Calculated properties

Sr2Ag4GeSb3 (P-4m2) | r2SCAN+rVV10 | Ag 4d PDOS per atom integrated over occupied states 9.8 | occupied Ag 4d band center relative to the Fermi level -5.04 eV | Ge 4s PDOS per atom integrated over occupied states 1.8 | occupied Ge 4s band center relative to the Fermi level -7.81 eV | Ge 4p PDOS per atom integrated over occupied states 3.0 | occupied Ge 4p band center relative to the Fermi level -2.81 eV
Ba2ScPuO6 (Fm-3m) | r2SCAN+U | Pu 5f PDOS per atom integrated over occupied states 4.7 | occupied Pu 5f band centre relative to the VBM -1.70 eV | O 2p PDOS per atom integrated over occupied states 4.9 | occupied O 2p band centre relative to the VBM -2.17 eV
Ni3Cu2Ge2 (R-3m) | r2SCAN meta-GGA | Ge 4p PDOS per atom integrated over occupied states 3.2 | occupied Ge 4p band center relative to the Fermi level -4.43 eV
MgHfTa (Cmme) | r2SCAN meta-GGA | Hf 5d PDOS per atom integrated over occupied states 3.3 | occupied Hf 5d band center relative to the Fermi level -1.57 eV | Ta 5d PDOS per atom integrated over occupied states 4.0 | occupied Ta 5d band center relative to the Fermi level -1.68 eV
Ta2O5 (Pmma) | r2SCAN meta-GGA | Ta 5d PDOS per atom integrated over occupied states 2.3 | occupied Ta 5d band centre relative to the VBM -4.23 eV | O 2p PDOS per atom integrated over occupied states 4.9 | occupied O 2p band centre relative to the VBM -2.89 eV
La2Pd3Zn (Fmmm) | r2SCAN meta-GGA | La 5d PDOS per atom integrated over occupied states 2.1 | occupied La 5d band center relative to the Fermi level -2.43 eV | La 4f PDOS per atom integrated over occupied states 0.2 | occupied La 4f band center relative to the Fermi level -2.18 eV | Pd 4d PDOS per atom integrated over occupied states 9.4 | occupied Pd 4d band center relative to the Fermi level -3.06 eV
BaSrCe2O6 (P21/m) | r2SCAN meta-GGA | Ba 5p PDOS per atom integrated over occupied states 5.9 | occupied Ba 5p band centre relative to the VBM -10.47 eV | Ce 5d PDOS per atom integrated over occupied states 1.5 | occupied Ce 5d band centre relative to the VBM -2.15 eV | Ce 4f PDOS per atom integrated over occupied states 0.9 | occupied Ce 4f band centre relative to the VBM -0.86 eV
Pd2RhGe (Fmmm) | r2SCAN meta-GGA | Pd 4d PDOS per atom integrated over occupied states 9.3 | occupied Pd 4d band center relative to the Fermi level -3.17 eV | Rh 4d PDOS per atom integrated over occupied states 8.4 | occupied Rh 4d band center relative to the Fermi level -2.44 eV | Ge 4s PDOS per atom integrated over occupied states 1.4 | occupied Ge 4s band center relative to the Fermi level -9.38 eV
K2CdSnCl6 (R3) | r2SCAN+rVV10 | Sn 5p PDOS per atom integrated over occupied states 1.3 | Cl 3p PDOS per atom integrated over occupied states 5.6 | occupied Cl 3p band centre relative to the VBM -2.62 eV
Pt2InSb (P-6m2) | r2SCAN meta-GGA | Sb 5s PDOS per atom integrated over occupied states 1.7 | occupied Sb 5s band center relative to the Fermi level -9.77 eV | Sb 5p PDOS per atom integrated over occupied states 3.1 | occupied Sb 5p band center relative to the Fermi level -4.12 eV
Li3LaSb2 (P-3m1) | r2SCAN meta-GGA | La 5d PDOS per atom integrated over occupied states 2.0 | La 4f PDOS per atom integrated over occupied states 0.2 | occupied La 4f band centre relative to the VBM -1.21 eV | Sb 5s PDOS per atom integrated over occupied states 1.6 | occupied Sb 5s band centre relative to the VBM -8.76 eV | Sb 5p PDOS per atom integrated over occupied states 4.3
Li2PaTi2S6 (C2/m) | r2SCAN meta-GGA | Pa 6d PDOS per atom integrated over occupied states 2.8 | Pa 5f PDOS per atom integrated over occupied states 1.7 | occupied Pa 5f band center relative to the Fermi level -2.28 eV | Ti 3d PDOS per atom integrated over occupied states 2.7 | occupied Ti 3d band center relative to the Fermi level -2.62 eV | S 3p PDOS per atom integrated over occupied states 4.7
CaMg2Au (Cmcm) | r2SCAN meta-GGA | Au 5d PDOS per atom integrated over occupied states 9.8 | occupied Au 5d band center relative to the Fermi level -5.08 eV
Y4GaPS2 (P2/m) | r2SCAN meta-GGA | Y 4d PDOS per atom integrated over occupied states 2.0 | Ga 4s PDOS per atom integrated over occupied states 1.2 | occupied Ga 4s band center relative to the Fermi level -5.97 eV | Ga 4p PDOS per atom integrated over occupied states 2.4 | occupied Ga 4p band center relative to the Fermi level -1.06 eV | P 3p PDOS per atom integrated over occupied states 4.0
LuFe4B (P6/mmm) | r2SCAN meta-GGA | Lu 5d PDOS per atom integrated over occupied states 2.3 | occupied Lu 5d band center relative to the Fermi level -2.67 eV | Lu 4f PDOS per atom integrated over occupied states 14 | occupied Lu 4f band center relative to the Fermi level -4.43 eV | Fe 3d PDOS per atom integrated over occupied states 6.7 | occupied Fe 3d band center relative to the Fermi level -2.57 eV
C16H20N2O2 (P1) | r2SCAN+rVV10 | N 2p PDOS per atom integrated over occupied states 3.3 | occupied N 2p band centre relative to the VBM -4.61 eV
LiLa2PtO6 (P21/c) | r2SCAN meta-GGA | La 5d PDOS per atom integrated over occupied states 1.1 | occupied La 5d band center relative to the Fermi level -3.07 eV | La 4f PDOS per atom integrated over occupied states 0.2 | occupied La 4f band center relative to the Fermi level -2.11 eV | Pt 5d PDOS per atom integrated over occupied states 7.3 | occupied Pt 5d band center relative to the Fermi level -4.45 eV
Co5IrGa6 (Cmmm) | r2SCAN meta-GGA | Co 3d PDOS per atom integrated over occupied states 8.0 | occupied Co 3d band center relative to the Fermi level -1.78 eV | Ir 5d PDOS per atom integrated over occupied states 8.1 | occupied Ir 5d band center relative to the Fermi level -3.39 eV | Ga 4s PDOS per atom integrated over occupied states 1.0 | occupied Ga 4s band center relative to the Fermi level -7.91 eV
NaBaLaCl6 (P-31c) | r2SCAN+rVV10 | Ba 5p PDOS per atom integrated over occupied states 6.0 | occupied Ba 5p band centre relative to the VBM -10.20 eV | La 5d PDOS per atom integrated over occupied states 1.5 | La 4f PDOS per atom integrated over occupied states 0.2 | occupied La 4f band centre relative to the VBM -0.49 eV | Cl 3p PDOS per atom integrated over occupied states 5.6
LuPb2 (I4/mmm) | r2SCAN meta-GGA | Lu 5d PDOS per atom integrated over occupied states 2.0 | occupied Lu 5d band center relative to the Fermi level -2.30 eV | Lu 4f PDOS per atom integrated over occupied states 14 | occupied Lu 4f band center relative to the Fermi level -5.65 eV | Pb 6s PDOS per atom integrated over occupied states 1.6 | occupied Pb 6s band center relative to the Fermi level -8.37 eV
ZrNb3Ga2C2 (P3m1) | r2SCAN meta-GGA | Ga 4p PDOS per atom integrated over occupied states 2.1 | occupied Ga 4p band center relative to the Fermi level -2.76 eV | C 2p PDOS per atom integrated over occupied states 3.1 | occupied C 2p band center relative to the Fermi level -4.40 eV
Zr3Pd4Bi4 (I-42m) | r2SCAN meta-GGA | Zr 4d PDOS per atom integrated over occupied states 2.9 | occupied Zr 4d band centre relative to the VBM -2.26 eV | Pd 4d PDOS per atom integrated over occupied states 9.2 | occupied Pd 4d band centre relative to the VBM -3.70 eV | Bi 6s PDOS per atom integrated over occupied states 1.7 | occupied Bi 6s band centre relative to the VBM -11.23 eV
YSc5Ga6 (Immm) | r2SCAN meta-GGA | Y 4d PDOS per atom integrated over occupied states 2.3 | occupied Y 4d band center relative to the Fermi level -2.56 eV | Sc 3d PDOS per atom integrated over occupied states 1.9 | occupied Sc 3d band center relative to the Fermi level -1.99 eV | Ga 4s PDOS per atom integrated over occupied states 1.2 | occupied Ga 4s band center relative to the Fermi level -6.77 eV
HfAu4Zn2 (R-3m) | r2SCAN meta-GGA | Hf 5d PDOS per atom integrated over occupied states 3.4 | occupied Hf 5d band center relative to the Fermi level -3.22 eV | Au 5d PDOS per atom integrated over occupied states 9.7 | occupied Au 5d band center relative to the Fermi level -4.97 eV | Zn 3d PDOS per atom integrated over occupied states 10 | occupied Zn 3d band center relative to the Fermi level -7.84 eV
Ba3Cr2NpO9 (P-3m1) | r2SCAN+U | Ba 5p PDOS per atom integrated over occupied states 5.9 | occupied Ba 5p band centre relative to the VBM -11.12 eV | Cr 3d PDOS per atom integrated over occupied states 4.1 | occupied Cr 3d band centre relative to the VBM -2.25 eV | Np 6d PDOS per atom integrated over occupied states 1.8 | occupied Np 6d band centre relative to the VBM -4.25 eV
Pr3NS3 (Pnma) | r2SCAN meta-GGA | Pr 5d PDOS per atom integrated over occupied states 1.7 | occupied Pr 5d band centre relative to the VBM -2.76 eV | N 2p PDOS per atom integrated over occupied states 4.0 | occupied N 2p band centre relative to the VBM -0.96 eV | S 3p PDOS per atom integrated over occupied states 4.8 | occupied S 3p band centre relative to the VBM -2.07 eV
HfTi2Mn9 (C2/m) | r2SCAN meta-GGA | Hf 5d PDOS per atom integrated over occupied states 3.2 | occupied Hf 5d band center relative to the Fermi level -2.01 eV | Ti 3d PDOS per atom integrated over occupied states 2.9 | occupied Ti 3d band center relative to the Fermi level -1.43 eV | Mn 3d PDOS per atom integrated over occupied states 5.7 | occupied Mn 3d band center relative to the Fermi level -2.84 eV
RbMgPO4 (Pna21) | r2SCAN meta-GGA | Rb 4p PDOS per atom integrated over occupied states 6.0 | occupied Rb 4p band centre relative to the VBM -8.74 eV | P 3p PDOS per atom integrated over occupied states 1.0 | occupied P 3p band centre relative to the VBM -4.62 eV | O 2p PDOS per atom integrated over occupied states 5.2 | occupied O 2p band centre relative to the VBM -2.32 eV
YPd2Ga2 (I4/mmm) | r2SCAN meta-GGA | Ga 4p PDOS per atom integrated over occupied states 2.3 | occupied Ga 4p band center relative to the Fermi level -2.98 eV
Co2Ga2Sn (P-3m1) | r2SCAN meta-GGA | Sn 5s PDOS per atom integrated over occupied states 1.3 | occupied Sn 5s band center relative to the Fermi level -8.23 eV | Sn 5p PDOS per atom integrated over occupied states 2.6 | occupied Sn 5p band center relative to the Fermi level -4.16 eV
Ba2MgAg3Zn4 (P-4m2) | r2SCAN meta-GGA | Ba 5p PDOS per atom integrated over occupied states 6.0 | occupied Ba 5p band center relative to the Fermi level -13.86 eV | Ag 4d PDOS per atom integrated over occupied states 9.9 | occupied Ag 4d band center relative to the Fermi level -5.10 eV | Zn 3d PDOS per atom integrated over occupied states 10 | occupied Zn 3d band center relative to the Fermi level -7.47 eV
Rb3AgMn2Br9 (P-3m1) | r2SCAN+U+rVV10 | Br 4p PDOS per atom integrated over occupied states 5.6 | occupied Br 4p band center relative to the Fermi level -2.23 eV